Calculated properties

Compound	System	Method	Remark	Result
low-density a-InGaZnO$_{4}$ (ρ = 4.75 g/cm³)	O atom (neighbours Ga at 1.84 Å (which has 4 O), In at 2.12 Å (5 O), In at 2.13 Å (6 O)), quenched sample no. 3, free of defects, convolved with a 1 eV broadening function, energies calibrated on the observed peak of ZnO	r2SCAN with a full core hole	not checked against measurements; a learned potential made the glass	absolute height of the 1st of 2 peaks in the oxygen K-edge absorption spectrum 1.06 Mb; O K-edge XAS intensity at the top of peak 2 of 2 (as a cross section) 0.86 Mb
amorphous phase of In-Ga-Zn-O with 5:1:6 cation stoichiometry	O atom (neighbours In at 2.10 Å (which has 4 O), Zn at 2.14 Å (5 O), In at 2.16 Å (5 O), Zn at 2.24 Å (5 O)), quenched sample no. 2, free of defects, convolved with a 1 eV broadening function, energies calibrated on the observed peak of ZnO	r2SCAN with half a core hole	not checked against measurements; a learned potential made the glass	absolute height of the 1st of 3 peaks in the oxygen K-edge absorption spectrum 1.02 Mb; O K-edge XAS intensity at the top of peak 2 of 3 (as a cross section) 1.01 Mb; photoabsorption cross-section σ at the 3rd of 3 O K-edge peaks 0.97 Mb
amorphous phase of In-Ga-Zn-O with 3:1:1 cation stoichiometry	O atom (neighbours Ga at 1.87 Å (which has 4 O), In at 2.13 Å (5 O), In at 2.16 Å (5 O)), quenched sample no. 4, free of defects, convolved with a 1 eV broadening function, energies calibrated on the observed peak of ZnO	LAK with a full core hole on r2SCAN geometries	not checked against measurements; a learned potential made the glass	absolute height of the 1st of 3 peaks in the oxygen K-edge absorption spectrum 1.09 Mb; O K-edge XAS intensity at the top of peak 2 of 3 (as a cross section) 0.48 Mb; photoabsorption cross-section σ at the 3rd of 3 O K-edge peaks 0.46 Mb
amorphous In-Zn oxide (In:Zn = 1:3)	O atom (neighbours Zn at 1.87 Å (which has 3 O), Zn at 2.00 Å (5 O), Zn at 2.01 Å (4 O), In at 2.26 Å (6 O); 3.16 Å from the defect) at an O vacancy (charge 0; the missing O was bonded to 1 In and 3 Zn; nearest metals Zn at 1.7 Å, Zn at 1.8 Å, In at 2.0 Å, Zn at 2.4 Å and In at 3.3 Å), 1 eV broadening, energy scale calibrated to ZnO's measured peak	r2SCAN with half a core hole	not checked against measurements; a learned potential made the glass	absolute height of the 1st of 3 peaks in the oxygen K-edge absorption spectrum 1.13 Mb; O K-edge XAS intensity at the top of peak 2 of 3 (as a cross section) 0.84 Mb; photoabsorption cross-section σ at the 3rd of 3 O K-edge peaks 0.80 Mb
amorphous phase of In-Ga-Zn-O with 2:1:2 cation stoichiometry	O atom (of a hydroxyl; neighbours In at 2.12 Å (which has 6 O), Zn at 2.15 Å (5 O), In at 2.34 Å (6 O); H at 1.005 Å; 1.0 Å from the defect) at interstitial H (charge +1; as a hydroxyl; nearest metals In at 2.5 Å, In at 2.7 Å, In at 2.8 Å, Zn at 2.8 Å and In at 2.9 Å), 1 eV line broadening, absolute energy scale set by the measured peak of ZnO	r2SCAN with half a core hole	not checked against measurements; a learned potential made the glass; includes a lasting rearrangement of the glass	absolute height of the 1st of 3 peaks in the oxygen K-edge absorption spectrum 0.67 Mb; O K-edge XAS intensity at the top of peak 2 of 3 (as a cross section) 0.79 Mb; photoabsorption cross-section σ at the 3rd of 3 O K-edge peaks 1.17 Mb
amorphous phase of In-Ga-Zn-O with 10:1:1 cation stoichiometry	O atom (neighbours In at 2.08 Å (which has 5 O), In at 2.17 Å (5 O), In at 2.31 Å (6 O), In at 2.42 Å (6 O); 2.47 Å from the defect) at an O vacancy (charge +2; the missing O was bonded to 4 In; nearest metals In at 2.3 Å, In at 2.4 Å, In at 2.4 Å, In at 2.8 Å and In at 3.4 Å), 1 eV line broadening, absolute energy scale set by the measured peak of ZnO	r2SCAN with half a core hole	not checked against measurements; a learned potential made the glass	absolute height of the 1st of 4 peaks in the oxygen K-edge absorption spectrum 1.11 Mb; O K-edge XAS intensity at the top of peak 2 of 4 (as a cross section) 0.81 Mb; photoabsorption cross-section σ at the 3rd of 4 O K-edge peaks 0.74 Mb; O K-edge XAS peak cross-section (peak 4 of 4) 0.51 Mb
amorphous phase of In-Ga-Zn-O with 4:2:3 cation stoichiometry	O atom (neighbours Ga at 1.83 Å (which has 4 O), Zn at 1.88 Å (4 O), In at 2.02 Å (5 O)), quenched sample no. 2, free of defects, convolved with a 1 eV broadening function, energies calibrated on the observed peak of ZnO	r2SCAN with half a core hole	not checked against measurements; a learned potential made the glass	absolute height of the 1st of 4 peaks in the oxygen K-edge absorption spectrum 0.59 Mb; O K-edge XAS intensity at the top of peak 2 of 4 (as a cross section) 1.20 Mb; photoabsorption cross-section σ at the 3rd of 4 O K-edge peaks 1.09 Mb; O K-edge XAS peak cross-section (peak 4 of 4) 0.54 Mb
amorphous phase of In-Ga-Zn-O with 1:2:1 cation stoichiometry	O atom (neighbours Zn at 1.92 Å (which has 4 O), Ga at 1.95 Å (5 O), In at 2.19 Å (5 O), In at 2.22 Å (6 O)), quenched sample no. 3, free of defects, convolved with a 1 eV broadening function, energies calibrated on the observed peak of ZnO	r2SCAN with a full core hole	not checked against measurements; a learned potential made the glass	absolute height of the 1st of 2 peaks in the oxygen K-edge absorption spectrum 1.08 Mb; O K-edge XAS intensity at the top of peak 2 of 2 (as a cross section) 0.88 Mb
amorphous In-Ga mixed oxide with a molar In-to-Ga ratio of 1:1	O atom (neighbours Ga at 1.84 Å (which has 4 O), In at 2.03 Å (5 O), In at 2.21 Å (6 O)), no defects, quench no. 2, restructured to lower energy, spectral broadening 1 eV, energy calibration based on the experimental peak position of ZnO	r2SCAN with a full core hole	not checked against measurements; a learned potential made the glass	absolute height of the 1st of 2 peaks in the oxygen K-edge absorption spectrum 0.99 Mb; O K-edge XAS intensity at the top of peak 2 of 2 (as a cross section) 0.41 Mb
amorphous phase of In-Ga-Zn-O with 3:1:2 cation stoichiometry	O atom (neighbours In at 2.08 Å (which has 6 O), In at 2.08 Å (5 O), In at 2.21 Å (6 O)), no defects, quench no. 3, restructured to lower energy, spectral broadening 1 eV, energy calibration based on the experimental peak position of ZnO	r2SCAN with a full core hole	not checked against measurements; a learned potential made the glass	absolute height of the 1st of 3 peaks in the oxygen K-edge absorption spectrum 0.89 Mb; O K-edge XAS intensity at the top of peak 2 of 3 (as a cross section) 0.75 Mb; photoabsorption cross-section σ at the 3rd of 3 O K-edge peaks 0.66 Mb
amorphous phase of In-Ga-Zn-O with 1:3:2 cation stoichiometry	O atom (neighbours Ga at 1.82 Å (which has 4 O), Ga at 1.83 Å (4 O), Zn at 2.11 Å (4 O)), quenched sample no. 2, free of defects, convolved with a 1 eV broadening function, energies calibrated on the observed peak of ZnO	LAK with a full core hole on r2SCAN geometries	not checked against measurements; a learned potential made the glass	absolute height of the 1st of 4 peaks in the oxygen K-edge absorption spectrum 1.04 Mb; O K-edge XAS intensity at the top of peak 2 of 4 (as a cross section) 0.90 Mb; photoabsorption cross-section σ at the 3rd of 4 O K-edge peaks 0.54 Mb; O K-edge XAS peak cross-section (peak 4 of 4) 0.37 Mb
amorphous In$_{2}$O$_{3}$	O atom (neighbours In at 2.16 Å (which has 5 O), In at 2.20 Å (5 O), In at 2.22 Å (5 O), In at 2.28 Å (6 O); 2.6 Å from the defect) at an O vacancy (charge +2; the missing O was bonded to 3 In; nearest metals In at 2.2 Å, In at 2.6 Å, In at 2.7 Å, In at 3.4 Å and In at 3.7 Å), 1 eV line broadening, absolute energy scale set by the measured peak of ZnO	LAK with a full core hole on r2SCAN geometries	not checked against measurements; a learned potential made the glass; includes a lasting rearrangement of the glass	absolute height of the 1st of 3 peaks in the oxygen K-edge absorption spectrum 0.96 Mb; O K-edge XAS intensity at the top of peak 2 of 3 (as a cross section) 0.55 Mb; photoabsorption cross-section σ at the 3rd of 3 O K-edge peaks 0.61 Mb
amorphous In-Zn mixed oxide with a molar In-to-Zn ratio of 1:1	mean spectrum of 32 random O atoms, no defects, spectrum broadened by 1 eV and calibrated in energy to the experimental ZnO peak	LAK with a full core hole on r2SCAN geometries	not checked against measurements; a learned potential made the glass	absolute height of the 1st of 2 peaks in the oxygen K-edge absorption spectrum 0.87 Mb; O K-edge XAS intensity at the top of peak 2 of 2 (as a cross section) 0.74 Mb
amorphous In-Ga-Zn oxide (In:Ga:Zn = 1:1:2)	O atom (of a hydroxyl; neighbours Zn at 2.03 Å (which has 4 O), Zn at 2.07 Å (4 O), In at 2.27 Å (6 O); H at 0.988 Å; 0.99 Å from the defect) at interstitial H (charge +1; as a hydroxyl; nearest metals Zn at 2.2 Å, Zn at 2.5 Å, Zn at 2.5 Å, In at 2.7 Å and Zn at 3.1 Å), 1 eV broadening, energy scale calibrated to ZnO's measured peak	r2SCAN with half a core hole	not checked against measurements; a learned potential made the glass	absorption cross-section at the only O K-edge peak 1.29 Mb